formula & symmetry & case & method & remark & difference in energy of adsorption (H minus N) at the GGA-RPBE level [eV] \\
\hline
ScNi3Cu2 & R3m & slab: large & RPBE & −0.71 eV on another face & -0.12 \\